DFT results

Within HSE, F on O's site next to a vacancy of O in wurtzite BeO (P63mc) (in its lowest form at each charge) (remark: a charge isn't stable at this strain; not checked against measurements) is found to have an E_form(ε_biax = -2%) − E_form(ε_biax = 0), (001) plane, q = 0 of 94 meV.